Simulation summary

[r²SCAN] cubic ScPdAuZn (F-43m, no. 216): mean Bader basin volume V_Bader of Sc = 10.1 Å^3, mean Bader basin volume V_Bader of Pd = 20.0 Å^3, mean Bader basin volume V_Bader of Au = 22.9 Å^3, mean Bader basin volume V_Bader of Zn = 13.2 Å^3
[r²SCAN] rhombohedral SrNiZn2 (R-3m, no. 166): mean Bader basin volume V_Bader of Sr = 21.5 Å^3, mean Bader basin volume V_Bader of Ni = 21.4 Å^3, mean Bader basin volume V_Bader of Zn = 20.0 Å^3
[r²SCAN] rhombohedral LaPdPtZn (R3m, no. 160): mean Bader basin volume V_Bader of La = 21.6 Å^3, mean Bader basin volume V_Bader of Pd = 21.6 Å^3, mean Bader basin volume V_Bader of Pt = 24.8 Å^3, mean Bader basin volume V_Bader of Zn = 14.3 Å^3
[r²SCAN] orthorhombic Pd8In2Al (Immm, no. 71): mean Bader basin volume V_Bader of Pd = 17.7 Å^3, mean Bader basin volume V_Bader of In = 14.8 Å^3, mean Bader basin volume V_Bader of Al = 6.1 Å^3
[r²SCAN] TaW2MnB4 (Pmm2): mean Bader basin volume V_Bader of Ta = 11.7 Å^3, mean Bader basin volume V_Bader of W = 13.4 Å^3, mean Bader basin volume V_Bader of Mn = 9.3 Å^3, mean Bader basin volume V_Bader of B = 8.4 Å^3
[r²SCAN] ThAgPO (P4/nmm): mean Bader basin volume V_Bader of Th = 18.9 Å^3, mean Bader basin volume V_Bader of Ag = 17.2 Å^3, mean Bader basin volume V_Bader of P = 22.0 Å^3, mean Bader basin volume V_Bader of O = 11.7 Å^3
[r²SCAN] ZnInRhO4 (Imma): mean Bader basin volume V_Bader of Zn = 11.5 Å^3, mean Bader basin volume V_Bader of In = 11.1 Å^3, mean Bader basin volume V_Bader of Rh = 11.9 Å^3, mean Bader basin volume V_Bader of O = 12.1 Å^3
[r²SCAN] hexagonal Zr3GaC2 (P63/mmc, no. 194): mean Bader basin volume V_Bader of Zr = 13.1 Å^3, mean Bader basin volume V_Bader of Ga = 25.5 Å^3, mean Bader basin volume V_Bader of C = 14.7 Å^3
[r2SCAN+rVV10] triclinic C16H8BrClF3NO (P-1, no. 2): mean Bader basin volume V_Bader of C = 9.7 Å^3, mean Bader basin volume V_Bader of H = 6.4 Å^3, mean Bader basin volume V_Bader of O = 13.9 Å^3, mean Bader basin volume V_Bader of N = 16.4 Å^3, mean Bader basin volume V_Bader of Br = 32.6 Å^3, mean Bader basin volume V_Bader of Cl = 28.9 Å^3
[r²SCAN] orthorhombic Sc2PdPtGa4 (Amm2, no. 38): mean Bader basin volume V_Bader of Sc = 11.5 Å^3, mean Bader basin volume V_Bader of Pd = 21.2 Å^3, mean Bader basin volume V_Bader of Pt = 24.3 Å^3, mean Bader basin volume V_Bader of Ga = 16.5 Å^3
[r²SCAN] orthorhombic NiPt5Al2 (Pbam, no. 55): mean Bader basin volume V_Bader of Ni = 10.4 Å^3, mean Bader basin volume V_Bader of Pt = 18.6 Å^3, mean Bader basin volume V_Bader of Al = 5.0 Å^3
[r²SCAN] tetragonal YPd4Sn6 (I-42m, no. 121): mean Bader basin volume V_Bader of Y = 17.2 Å^3, mean Bader basin volume V_Bader of Pd = 20.9 Å^3, mean Bader basin volume V_Bader of Sn = 24.6 Å^3
[r²SCAN] orthorhombic La5CoIn2 (Pbam, no. 55): mean Bader basin volume V_Bader of La = 28.3 Å^3, mean Bader basin volume V_Bader of Co = 29.2 Å^3, mean Bader basin volume V_Bader of In = 41.2 Å^3
[r2SCAN+rVV10] monoclinic potassium hexabromoniobate(IV) (P21/c, no. 14): mean Bader basin volume V_Bader of K = 21.7 Å^3, mean Bader basin volume V_Bader of Nb = 13.3 Å^3, mean Bader basin volume V_Bader of Br = 37.4 Å^3
[r²SCAN] hexagonal SrRh3B2 (P6/mmm, no. 191): mean Bader basin volume V_Bader of Sr = 15.5 Å^3, mean Bader basin volume V_Bader of Rh = 16.5 Å^3, mean Bader basin volume V_Bader of B = 7.9 Å^3
[r2SCAN+U] triclinic CoV3Sb2(PO4)6 (P1, no. 1): mean Bader basin volume V_Bader of Co = 9.8 Å^3, mean Bader basin volume V_Bader of V = 7.6 Å^3, mean Bader basin volume V_Bader of Sb = 20.8 Å^3, mean Bader basin volume V_Bader of P = 2.9 Å^3, mean Bader basin volume V_Bader of O = 15.6 Å^3
[r²SCAN] orthorhombic In2Ga3 (Fdd2, no. 43): mean Bader basin volume V_Bader of In = 24.2 Å^3, mean Bader basin volume V_Bader of Ga = 20.2 Å^3
[r²SCAN] orthorhombic MnPdAs2 (Pmn21, no. 31): mean Bader basin volume V_Bader of Mn = 11.5 Å^3, mean Bader basin volume V_Bader of Pd = 16.8 Å^3, mean Bader basin volume V_Bader of As = 20.5 Å^3
[r2SCAN+U] NiSeO2 (Pm): mean Bader basin volume V_Bader of Ni = 9.8 Å^3, mean Bader basin volume V_Bader of Se = 18.8 Å^3, mean Bader basin volume V_Bader of O = 12.4 Å^3
[r²SCAN] rhombohedral Mg6Ga12Sn (R-3, no. 148): mean Bader basin volume V_Bader of Mg = 7.5 Å^3, mean Bader basin volume V_Bader of Ga = 25.2 Å^3, mean Bader basin volume V_Bader of Sn = 28.3 Å^3
[r²SCAN] orthorhombic RuPdZnGa (Pmmm, no. 47): mean Bader basin volume V_Bader of Ru = 16.6 Å^3, mean Bader basin volume V_Bader of Pd = 16.1 Å^3, mean Bader basin volume V_Bader of Zn = 10.6 Å^3, mean Bader basin volume V_Bader of Ga = 11.4 Å^3
[r²SCAN] tetragonal Ca6Al2N (I4/mmm, no. 139): mean Bader basin volume V_Bader of Ca = 17.1 Å^3, mean Bader basin volume V_Bader of Al = 57.9 Å^3, mean Bader basin volume V_Bader of N = 19.1 Å^3
[r²SCAN] tetragonal Hf4IrPd (P4/mcc, no. 124): mean Bader basin volume V_Bader of Hf = 17.7 Å^3, mean Bader basin volume V_Bader of Ir = 24.5 Å^3, mean Bader basin volume V_Bader of Pd = 22.7 Å^3
[r²SCAN] orthorhombic Fe5Ni6Ir (Immm, no. 71): mean Bader basin volume V_Bader of Fe = 10.5 Å^3, mean Bader basin volume V_Bader of Ni = 11.4 Å^3, mean Bader basin volume V_Bader of Ir = 16.7 Å^3
[r²SCAN] cubic Sr12Pd6In (Im-3, no. 204): mean Bader basin volume V_Bader of Sr = 26.3 Å^3, mean Bader basin volume V_Bader of Pd = 40.2 Å^3, mean Bader basin volume V_Bader of In = 77.1 Å^3
[r2SCAN+rVV10] Sr4Bi2N (I4/mmm): mean Bader basin volume V_Bader of Sr = 20.9 Å^3, mean Bader basin volume V_Bader of Bi = 59.8 Å^3, mean Bader basin volume V_Bader of N = 20.2 Å^3
[r²SCAN] Rh5InGa4 (P4/mmm): mean Bader basin volume V_Bader of Rh = 16.6 Å^3, mean Bader basin volume V_Bader of In = 15.4 Å^3, mean Bader basin volume V_Bader of Ga = 10.8 Å^3
[r2SCAN+rVV10] triclinic SrC4O4·3H2O (P-1, no. 2): mean Bader basin volume V_Bader of Sr = 16.9 Å^3, mean Bader basin volume V_Bader of H = 1.8 Å^3, mean Bader basin volume V_Bader of C = 7.1 Å^3, mean Bader basin volume V_Bader of O = 17.0 Å^3
[r²SCAN] tetragonal Ba2CaPd4Ge3 (P-4m2, no. 115): mean Bader basin volume V_Bader of Ba = 25.4 Å^3, mean Bader basin volume V_Bader of Ca = 13.6 Å^3, mean Bader basin volume V_Bader of Pd = 23.3 Å^3, mean Bader basin volume V_Bader of Ge = 21.5 Å^3
[r²SCAN] monoclinic BiCuMgS3 (P21/m, no. 11): mean Bader basin volume V_Bader of Bi = 21.5 Å^3, mean Bader basin volume V_Bader of Cu = 12.0 Å^3, mean Bader basin volume V_Bader of Mg = 5.8 Å^3, mean Bader basin volume V_Bader of S = 26.9 Å^3
[r²SCAN] monoclinic Y6RhPd2 (P21/c, no. 14): mean Bader basin volume V_Bader of Y = 22.1 Å^3, mean Bader basin volume V_Bader of Rh = 33.7 Å^3, mean Bader basin volume V_Bader of Pd = 38.2 Å^3
[r2SCAN+rVV10] BiCdSe2Cl (C2/m): mean Bader basin volume V_Bader of Bi = 24.8 Å^3, mean Bader basin volume V_Bader of Cd = 17.3 Å^3, mean Bader basin volume V_Bader of Se = 29.3 Å^3, mean Bader basin volume V_Bader of Cl = 30.6 Å^3